a ZnCa$_2$O$_3$(100) slab (space group No. 71) (9.7 Å thick film) was studied in r2SCAN+D3(BJ)-ATM, where its surface energy σ equals 1.71 J m-2.
A (100) surface slab of NiSr$_2$O$_3$Cl (thickness t ≈ 8 Å) was studied in hybrid DFT (HSE06), where its E$_{vac}$ − E$_{VBM}$ equals 5.80 eV.
Within DFT (PBEsol), the (110) surface of Pt4Pd5Zn (space group Pmmm) (6.7 Å film) is found to have a surface energy σ of 1.75 J m-2.
Within DFT (PBEsol), GaAu$_2$Mg$_3$Ca$_2$ (space group No. 8) is found to have a density of states N(E) averaged over approximately E$_F$ ± 0.2 eV of 0.490 states/eV per atom, an arithmetic mean of the Voigt and Reuss shear moduli of 21.28 GPa, a Young's modulus (Voigt–Reuss–Hill average) of 56.15 GPa, a ν$_{VRH}$ of 0.319, a longitudinal sound speed in the polycrystalline material of 3.731 km/s and a polycrystalline shear wave velocity of 1.922 km/s.
an In$_2$AgNaTe$_4$(100) slab (space group No. 121) (12.8 Å thick film) was studied in DFT (r2SCAN), where its EA equals 4.22 eV.
Within DFT (r2SCAN), a neutral oxygen vacancy defect (site 5 of 12) in V$_2$ZnO$_4$ (space group No. 156) (simulation box of 42 atoms) is found to have a mean outward displacement of first-shell atoms from the defect site of -0.064 Å and a maximum displacement of a host atom from its unrelaxed position of 0.082 Å.
TlEr (space group No. 221) was studied in DFT (r2SCAN), where its calculated band gap equals 0.00 eV.
A neutral tantalum vacancy defect in Nb$_5$TaC$_3$ (space group No. 146) (relative to the pure elements, supercell of 36 atoms) was studied in PET-MAD-S 1.6 (machine-learned potential), where its defect formation enthalpy ΔH$_f$ equals 4.52 eV.
Within revTPSS, a neutral Ru-on-W antisite in WRuO4 (space group Cmmm) (24-atom cell, from the pure elements) (remark: doubtful: it includes the strain energy of another functional's geometry) is found to have a defect formation enthalpy ΔH$_f$ of 2.38 eV.
Within DFT (PBEsol), a neutral cobalt vacancy defect (next to 5 Co, 4 Mn and 3 Ni) in Ni$_3$Co$_4$Fe$_3$Mn$_2$ (space group No. 8) (relative to the pure elements, supercell of 36 atoms) (remark: doubtful: the cells may be in different spin or electronic states, so their differences needn't come from the stated change) is found to have a defect formation enthalpy ΔH$_f$ of 2.04 eV.
a FePdOTe(101) slab (space group No. 129) (3.5 Å thick film) was studied in BEEF-vdW (remark: doubtful: the cells may differ in a second way, such as a distortion that only some of them made, so their differences needn't come from the stated change), where its density of states N(E) averaged over approximately E$_F$ ± 0.2 eV equals 0.767 states/eV per atom, its spin polarization near the Fermi level equals -19.82 % and its highest spin magnetic moment among all atomic sites equals 3.005 μ_B.
Within sX-LDA, a CdTl$_2$GeSe$_4$(001) slab (space group No. 121) (10.0 Å thick film) (remark: doubtful: the run may have ended in a false, metastable or unconverged electronic or spin state) is found to have a WF of 5.59 eV.